1. gas-phase protonolysis of CpTa(CO)4 by PH3, giving Ta(PH2)(CO)4 and CpH: ωB97X-D3(BJ) Ta-C distance (reacting bond in the first reactant) 2.39 Å, Ta-C Mayer bond order (reacting bond in the first reactant) 1.89, Hirshfeld charge on the Ta in the first reactant 0.17 e, H-P distance (reacting bond in the second reactant) 1.42 Å, H-P Mayer bond order (reacting bond in the second reactant) 0.98